LaO<sub>8</sub>ScTa<sub>2</sub> [Cm, no. 8] / WC / calculated largest energy gap near the Fermi level: 3.224 eV / calculated E<sub>LUMO</sub> − E<sub>HOMO</sub>: 3.224 eV
GeO<sub>4</sub>Si [P2<sub>1</sub>/c, no. 14] / HSE06 / calculated largest energy gap near the Fermi level: 4.606 eV / calculated E<sub>LUMO</sub> − E<sub>HOMO</sub>: 4.606 eV